Computed values

interstitial H near the interface of Al2O3 on 4H-SiC(0001), 3.7 Å into the amorphous Al2O3 from interface 1, the Si face, (0001), of 4H-SiC against Al2O3, bonded to 1 O at charge +1, bonded to 2 Al at charge -1
functional: TASK
remark: one site in one model; its depth differs with its charge; the same calculation in HSE06 missed its lab check
Fermi level above the 4H-SiC VBM at which charge states +1 and -1 have equal formation energy: 1.90 eV

H interstitial near the nitrided SiO$_{2}$/4H-SiC interface on the polar (0001) and (000-1) faces, 1.2 Å into the amorphous SiO2 from interface 2, the C face, (000-1), of 4H-SiC against nitrided SiO2, bonded to 1 N at charge +1, bonded to 1 O at charge -1
functional: TASK
remark: one site in one model; the H stays a proton, with its electrons on the stack's own atoms; its depth differs with its charge; the same calculation in HSE06 missed its lab check
Fermi level above the 4H-SiC VBM at which charge states +1 and -1 have equal formation energy: 1.55 eV